1. orthorhombic TaWRu₃ in Cmcm: DFT (PBEsol) (remark: without LO-TO splitting) highest phonon wavenumber at q = 0 (without LO–TO splitting) 249 cm⁻¹